First-principles data

HSE06 run on Au2CuIn [P4/mmm] (remark: doubtful: it includes the strain energy of another functional's geometry) finished: energy relative to the Pmmn structure = 34.26 meV/atom
r2SCAN run on LiTlO [P63mc] (remark: doubtful: it includes the strain energy of another functional's geometry) finished: energy relative to the Pmmn structure = 99.22 meV/atom